formula, system, method, remark, result
"hydroxylated α-cristobalite SiO₂(101) (single silanols, 4.9 OH/nm²)", "reaction Zn-O-H* + SiCl4 → Zn-O-SiCl3* + HCl (next cycle's ligand exchange; following O-H* + ZnMe2 → O-ZnMe* + CH4 and then O-ZnMe* + H2O → O-Zn(OH)* + CH4; the grafted Zn is bonded to one O and one OH of the surface), 1.63 nm² supercell", r2SCAN+rVV10, this method missed its lab check on barriers; a higher saddle may lie on the way; other bonds change too, "Ea from an intermediate 1.24 eV; relative energy of the TS (separated reactants = 0) -0.24 eV; reverse barrier, transition-state energy minus that of an intermediate 1.28 eV"
"Si(100)-(2×1), with one H on each dimer atom", "etch step (*Si)Si(OH)3 + H2O(g) + H2O(g) → *SiH + H2O(g) + Si(OH)4(g) (H2O breaking the last Si-Si back bond, with a second H2O as the proton's relay; once the site has reacted with 2 H2O), 1.18 nm² cell", RPBE//r2SCAN+rVV10, r2SCAN+rVV10 missed its lab check on barriers; a higher saddle may lie on the way; the saddle may be that of another motion, "reaction barrier with respect to the adsorbed reactant 1.20 eV; transition-state energy vs. reactants at infinite separation 0.75 eV; barrier for the reverse step, starting from the adsorbed products 2.27 eV"
"Ge(110), with one F on each top Ge atom", "etch step (*Ge)GeF3 + H2O(g) → *GeH + GeF3(OH)(g) (H2O breaking the last Ge-Ge back bond; once the site has reacted with 2 F2), 1.36 nm² cell", HSE06-D3(BJ)//r2SCAN+rVV10 with a ωB97M-V cluster correction, r2SCAN+rVV10 missed its lab check on barriers; a higher saddle may lie on the way; the saddle covers only a later part of the step, "reaction barrier measured from the adsorbed initial state 1.06 eV; relative TS energy (separated reactants = 0) 0.39 eV; overall barrier height (greatest energy of any state above any preceding one, desorption steps included) 1.06 eV"
"NH₂/NH-terminated β-Si₃N₄(0001) (6.0 NH₂ nm⁻², 6.0 NH nm⁻²)", "reaction N-H* + Sb(NMe2)3 → N-Sb(NMe2)2* + HNMe2 (first ligand exchange), 1.50 nm² surface cell", rev-vdW-DF2//r2SCAN+rVV10, r2SCAN+rVV10 missed its lab check on barriers, activation energy with respect to the adsorbed reactant 0.79 eV; saddle-point energy relative to the separated reactants 0.25 eV; ΔE‡_rev (adsorbed products) 0.31 eV
otherwise clean Si₀.₅Ge₀.₅(001)-(2×1) coherently strained to Si (−2.0% strain), "reaction GaCH3* → Ga* + CH3* (decomposition of an adsorbed fragment; the group's CH3 moves to a surface Ge atom that is bonded to its site) bridging neighbouring atoms of two dimers in one row (Si and Si), 2.36 nm² surface cell", HSE06-D3(BJ)//r2SCAN+rVV10, r2SCAN+rVV10 missed its lab check on barriers; one random arrangement of the alloy; the reference surface relaxed to a lower form, Ea 1.17 eV; reverse activation energy 1.68 eV
amorphous hydrogenated silicon carbonitride (a-SiCN:H) containing 21 at.% hydrogen (Si₄₆N₃₂C₂₆H₂₈ model), "reaction Si-C + H2 → Si-H + H-C of one molecule with one Si-C bond, via the lowest-energy TS located among the bonds studied", rev-vdW-DF2 on r2SCAN+rVV10 geometries, "barely checked against measurements; the glass is a bond-switching model; this glass's gap and easiest reactions may be those of defects; probably about 0.2 eV too low, to judge by coupled cluster on molecules", transition-state energy above the molecule's lowest state beside the bond 1.40 eV
(111) CaF₂ surface, "ligand transfer F* + Hacac → acac* + HF, which hands acac to a top Ca atom (originally bonded to 7 F), 1.52 nm² surface cell", ωB97M-V//r2SCAN+rVV10, r2SCAN+rVV10 missed its lab check on barriers; a lower path may exist, "reaction barrier with respect to the adsorbed reactant 0.84 eV; transition-state energy vs. reactants at infinite separation -0.06 eV; barrier for the reverse step, starting from the adsorbed products 0.12 eV; overall barrier height with desorption, max(Ej − Ei) for state j after state i 1.36 eV"
m-ZrO₂(-111) (clean), "reaction SiCl3* → SiCl2* + Cl* (further dissociation; following Si2Cl6 → SiCl3* + SiCl3*; the grafted Si is bonded to one O of the surface; SiCl3 = trichlorosilyl), 1.33 nm² surface cell", HSE06-D3(BJ)//r2SCAN+rVV10, not checked against measurements; the saddle covers only part of the step, Ea 0.74 eV; reverse activation energy 0.99 eV